First-principles data

Within ωB97X-D3(BJ), gaseous Sc(NMe2)3⁺ (doublet, cation of: tris(dimethylamido)scandium) is found to have a min. Sc-N distance (centre to ligand) of 1.928 Å, a longest Sc–N distance from the central atom to a ligand of 2.258 Å, a min ∠N-Sc-N of 108 ° and a max. bond angle N-Sc-N of 121 °.